DFT results

We ran r2SCAN with HSE06 band edges on a Pt_i center in Al3GaP4 (P-43m) (ordered alloy, under the most favorable growth conditions for the defect, Δμ_Pt = -1.29 eV relative to the elemental phase) (remark: a lower state may be missing; the defect may not keep this charge in a larger cell; an unsure finite-size correction; not checked against measurements) and found that its defect formation energy at the valence band maximum (q = +3) is 2.65 eV.

We ran r2SCAN with HSE06 band edges on an Y_C center in Si2CN4 (Aea2) (Δμ_Y = -5.13 eV, Δμ_C = 0 eV, relative to the elemental phases) (remark: the host itself is unstable; the chemical potentials are unsure; not converged with the cell's size; an unsure finite-size correction; not checked against measurements) and found that its defect formation energy at the valence band maximum (q = +3) is 1.12 eV.

We ran r2SCAN+rVV10 with HSE06 band edges on a Sr_Pb center in rock salt PbSe (optimal growth conditions for doping, Sr at -3.46 eV and Pb at 0 eV on a chemical-potential scale where the pure elements are 0) (remark: not checked against measurements) and found that its defect formation energy at the valence band maximum (q = 0) is 0.13 eV and its defect formation energy at mid-gap is 0.13 eV.

We ran r2SCAN with HSE06 band edges on a Te_S center in Zn4SeS3 (P-43m) (chemically ordered alloy, growth conditions giving the lowest formation energy, Δμ(Te) = 0 eV, Δμ(S) = -0.83 eV with respect to elemental Te and S) (remark: not converged with the cell's size; not checked against measurements) and found that its defect formation energy at the valence band maximum (q = +1) is 0.19 eV.

When a Bi_Se center in 2H-MoSe2 (optimal growth conditions for doping, Bi at 0 eV and Se at -1.13 eV on a chemical-potential scale where the pure elements are 0) is calculated with r2SCAN+rVV10 with HSE06 band edges (remark: not checked against measurements), the defect formation energy at the valence band maximum (q = 0) is 1.24 eV, the defect formation energy at the valence band maximum (q = -1) is 1.55 eV and the defect formation energy at mid-gap is 0.85 eV.

When a Mg_i center in AlInP2 (P-4m2) (growth conditions chosen to minimise the dopant's formation energy, Mg chemical potential -0.87 eV referenced to the element) is calculated with r2SCAN with HSE06 band edges (remark: a lower state may be missing; not checked against measurements), the defect formation energy at the valence band maximum (q = +2) is -0.39 eV and the defect formation energy at mid-gap is 1.88 eV.

We ran r2SCAN with HSE06 band edges on interstitial Mo in luzonite Ga3AlAs4 (P-43m) (an ordered alloy, in the growth that favours it most, with chemical potentials relative to the elements of -0.13 eV for Mo) (remark: a lower state may be missing; the defect may not keep this charge in a larger cell; not checked against measurements) and found that its defect formation energy at the valence band maximum (q = -1) is 6.02 eV.

When a Pt_i center in Aurivillius-phase Ta2Bi2SrO9 (Cmc2_1) (growth conditions chosen to minimise the dopant's formation energy, Pt chemical potential 0 eV referenced to the element) is calculated with r2SCAN with HSE06 band edges (remark: a lower state may be missing; an unsure finite-size correction; not checked against measurements), the defect formation energy at the valence band maximum (q = +5) is -5.50 eV.

When a Rh_Li center in ferroelectric TaLiO3 (optimal growth conditions for doping, Rh at 0 eV and Li at -3.09 eV on a chemical-potential scale where the pure elements are 0) is calculated with r2SCAN with HSE06 band edges (remark: not checked against measurements), the defect formation energy at the valence band maximum (q = +4) is -8.09 eV, the defect formation energy at the valence band maximum (q = +3) is -6.90 eV, the defect formation energy at the valence band maximum (q = +2) is -5.32 eV, the defect formation energy at the valence band maximum (q = +1) is -1.52 eV, the defect formation energy at the valence band maximum (q = 0) is 2.21 eV and the defect formation energy at the valence band maximum (q = -1) is 6.77 eV.

When a Rh_Hf center in ZrHfO4 (P-1) (chemically ordered alloy, growth conditions giving the lowest formation energy, Δμ(Rh) = -0.32 eV, Δμ(Hf) = -8.85 eV with respect to elemental Rh and Hf) is calculated with r2SCAN with HSE06 band edges (remark: an unsure finite-size correction; not checked against measurements), the defect formation energy at the valence band maximum (q = -5) is 21.84 eV.

We ran r2SCAN with HSE06 band edges on a P_Zn center in ZnMgO2 (Pmc2_1) (chemically ordered alloy, growth conditions giving the lowest formation energy, Δμ(P) = -1.41 eV, Δμ(Zn) = 0 eV with respect to elemental P and Zn) (remark: the host itself is unstable; the chemical potentials are unsure; an unsure finite-size correction; not checked against measurements) and found that its defect formation energy at the valence band maximum (q = +3) is -5.57 eV, its defect formation energy at the valence band maximum (q = +2) is -2.29 eV and its defect formation energy at mid-gap is 0.23 eV.

When a Bi_Si center in hafnon (HfSiO4) (optimal growth conditions for doping, Bi at -1.72 eV and Si at -7.1 eV on a chemical-potential scale where the pure elements are 0) is calculated with r2SCAN with HSE06 band edges (remark: not converged with the cell's size; not checked against measurements), the defect formation energy at the valence band maximum (q = +1) is 2.33 eV, the defect formation energy at the valence band maximum (q = -1) is 7.71 eV, the defect formation energy at the valence band maximum (q = -2) is 14.04 eV, the defect formation energy at the valence band maximum (q = -3) is 20.37 eV and the defect formation energy at mid-gap is 4.09 eV.